Within r2SCAN+rVV10, SmBiS3 in P21/m is found to have a formation energy per atom of -1.43 eV/atom. Within r2SCAN+rVV10, SbBF₈ in No. 63 is found to have a formation energy per atom of -2.63 eV/atom. Within r²SCAN, AlCr₇VTa₃ in No. 156 is found to have a formation energy per atom of 0.05 eV/atom. CrCd₃₁O₁₆Te₁₆ in No. 5 was studied in r²SCAN, where its formation energy per atom equals -0.79 eV/atom. Within r²SCAN, Pb24O47F in Pm (no spin) is found to have a formation energy per atom of -0.94 eV/atom. Within HSE06+D3, SnHgAg₂S₄ in No. 121 is found to have a formation energy per atom of -0.30 eV/atom. Within r²SCAN, ordered Mg₀.₅Cd₀.₅Te in No. 115 is found to have a formation energy per atom of -0.81 eV/atom. Rb2TeO3 in C2/m was studied in r²SCAN, where its formation energy per atom equals -1.62 eV/atom. Ti35Ta in P-6m2 was studied in r²SCAN, where its formation energy per atom equals 0.03 eV/atom. Within r²SCAN, Ni5Rh4 in I4/mmm is found to have a formation energy per atom of 0.03 eV/atom. Within r²SCAN, L12 Pt₃Cr is found to have a formation energy per atom of -0.34 eV/atom. Within r2SCAN+rVV10, V₂CrCsO₇ in No. 13 is found to have a formation energy per atom of -2.57 eV/atom. Al₄InLiS₈ in No. 216 was studied in r²SCAN, where its formation energy per atom equals -1.23 eV/atom. AlAuLi in No. 187 was studied in r²SCAN, where its formation energy per atom equals -0.42 eV/atom. Within r2SCAN+U+rVV10, SrNi₂As₂O₈ in No. 148 is found to have a formation energy per atom of -1.80 eV/atom. BaAg2 in P6/mmm was studied in r²SCAN, where its formation energy per atom equals -0.29 eV/atom. hexagonal perovskite derivative MoNb₄Ba₇O₂₀ was studied in HSE06, where its formation energy per atom equals -2.88 eV/atom. TiNbC2 in P4/mmm was studied in r²SCAN, where its formation energy per atom equals -0.84 eV/atom. Cu₃Y₂ in No. 64 was studied in r²SCAN, where its formation energy per atom equals -0.19 eV/atom. Pd₂ThBaP₂ in No. 194 was studied in r²SCAN, where its formation energy per atom equals -1.30 eV/atom. Within r²SCAN, Ni7Cu3 in R-3m is found to have a formation energy per atom of 0.01 eV/atom. Within r²SCAN, pyrochlore terbium titanate is found to have a formation energy per atom of -3.67 eV/atom. Within vdW-DF-cx, Zr₂PSe₂ in No. 166 is found to have a formation energy per atom of -1.42 eV/atom. Within r2SCAN+rVV10, PrSbO4 in P21/c is found to have a formation energy per atom of -2.60 eV/atom. Cu₂LiAs₂ in No. 12 was studied in r²SCAN, where its formation energy per atom equals -0.25 eV/atom. Within r²SCAN, RuTiO₄ in No. 65 is found to have a formation energy per atom of -2.20 eV/atom. Ir₂W in No. 63 was studied in r²SCAN, where its formation energy per atom equals -0.34 eV/atom. In the lab, MgGeO3 (phase not stated) shows a formation enthalpy of -1208.3 kJ/mol (298 K). Within r²SCAN, magnesium metagermanate ilmenite is found to have a formation energy per atom of -2.34 eV/atom. Within HSE06, ordered MgSe₀.₅S₀.₅ in No. 166 is found to have a formation energy per atom of -1.48 eV/atom. ZnMgSeS in No. 156 was studied in HSE06, where its formation energy per atom equals -1.21 eV/atom. Experimentally, PbSO3 (phase not stated) has a formation enthalpy of -669.9 kJ/mol, or -1.389 eV/atom (298 K). Within HSE06, PbSO3 in P21/m is found to have a formation energy per atom of -1.28 eV/atom. Within PBEsol, Ga₃Ca₃N₅ in No. 2 is found to have a formation energy per atom of -0.77 eV/atom.